DFT results

Calculations on cubic RbBH4(001) (F-43m, #216) (13.9 Å thin film) with PBE+D3 (remark: doubtful: it includes the strain energy of another functional's geometry) yield a surface energy of 0.17 J/m^2.
With LDA, we obtain for the (001) surface of tetragonal WSi2 (I4/mmm) (7.9 Å film) (remark: doubtful: it includes the strain energy of another functional's geometry) a surface energy of 2.75 J/m^2.
Calculations on NbAs(110) (I4_1md, #109) (8.5 Å thin film) with PET-OMAD-S+D3(BJ) (machine-learned potential) yield a surface energy of 2.82 J/m^2.
Calculations on PtHfSi(010) (Pnma, #62) (7.7 Å thin film) with LAK (remark: doubtful: it includes the strain energy of another functional's geometry) yield a surface energy of 2.24 J/m^2.